{"formula": "gallium dangling bond back-bonded to three N atoms with an H atom added, near the interface of Si3N4 on the polar faces of GaN", "case": "0.6 Å inside GaN from interface 1, Si3N4/GaN on the (0001) Ga face", "xc": "TASK", "remark": "one site in one model; a metastable level in HSE06; a lower structure may be missing; the passivant doesn't stay bonded at the defect; a form with H as a separate proton is probably lower; the defect moves or rebonds away from this site; the same calculation in HSE06 missed its lab check", "Et − Ev (-1/-2), GaN [eV]": 0.75}
{"formula": "polar orthorhombic (Pca21) Hf0.25Zr0.75O2 with Ti on 6.25% of the cation sites", "case": "zero stress, single Zr23Hf7Ti2O64 SQS, homogeneous polarization switching via the tetragonal phase", "xc": "DFT-PBEsol", "remark": "not checked against measurements", "ΔEsw (switching barrier) [meV per formula unit]": 44.9, "energy of the polarization-reversed state with respect to the starting state, for a fixed dopant arrangement [meV per formula unit]": 2.3, "half of the polarisation reversal 2P_s along the c-axis [μC cm⁻²]": 54.1}
{"formula": "Zn_S in free-standing monolayer 2H-WS2", "xc": "hybrid DFT (HSE06)", "remark": "a lower bound, as the guest's own compounds aren't counted; not checked against measurements", "formation energy of the neutral defect (W-rich, Zn from hcp Zn) [eV]": 2.63, "formation energy of the neutral defect (S-rich, Zn from hcp Zn) [eV]": 4.00}
{"formula": "tungsten segregated at the Cu(111)∥C-terminated 3C-SiC(-1-1-1) coincidence interface", "case": "1 solute per 0.72 nm², 13:9 surface unit cell match, twist angle 13.9°, SiC strain -1.4% and -1.4%", "xc": "DFT (r2SCAN)", "remark": "this method missed its lab check; an idealized interface, with no sites tried inside the SiC; includes a transfer of charge that parted faces wouldn't have", "ΔW_sep per solute atom (Rice-Wang), solute on the SiC fracture surface, negative for embrittlement [eV]": -0.70, "segregation-induced change in W_sep per unit area (solute staying on the SiC fracture surface) [J/m²]": -0.16}
{"formula": "β-Si3N4", "sg": "P63/m", "case": "Tc on Si's site, charge +2, spin 1/2, about Cs symmetry, nucleus: Tc with 4 N at 1.82 to 1.85 Å, part of the defect and with the most spin", "xc": "hybrid DFT (HSE06)", "spin density integrated over the atom's Voronoi cell [electrons]": 0.685, "net s-electron spin within the atom's projector augmented-wave sphere [electrons]": 0.003, "integrated d spin density inside the atomic PAW sphere [electrons]": 0.660}
{"formula": "In-Ga-O in the amorphous phase (In:Ga at. ratio 1:1)", "case": "In atom (bonded to 6 O; 3.78 Å from the defect) at interstitial H (charge +1; as a hydroxyl; nearest metals In at 2.4 Å, Ga at 2.4 Å, Ga at 2.5 Å, In at 2.6 Å and In at 3.8 Å)", "xc": "LAK on r2SCAN geometries", "remark": "such values missed their lab check, which had only other elements; a learned potential made the glass", "C_Q(¹¹⁵In) [MHz]": -230}
{"formula": "clean Ge(001)-2×1", "case": "reaction Sb(CH3)3(g) → Sb(CH3)2* + CH3* (dissociative adsorption; the two halves go to facing atoms of two dimer rows) at whichever two nearby dimer atoms give the lowest path (bare Ge and bare Ge), 2.56 nm² cell", "xc": "RPBE//r2SCAN+rVV10", "remark": "r2SCAN+rVV10 missed its lab check on barriers", "activation barrier from the adsorbed state [eV]": 1.31, "transition-state energy relative to the separated reactants [eV]": 0.84, "barrier for the reverse reaction [eV]": 1.54}
{"formula": "alpha-alumina", "sg": "No. 167", "case": "N interstitial, spin-polarized, total moment 2 μB at charge state +1 and 1 μB at charge state 0", "xc": "HISS", "remark": "the same atoms are lower as another defect; one vibration describes it poorly; such barriers missed their lab check, and real ones can be far lower", "classical hole-capture energy barrier from the crossing of the configuration-coordinate curves, initial charge 0 [eV]": 0.54, "activation barrier for capture of a hole at charge 0, Marcus model [eV]": 0.11}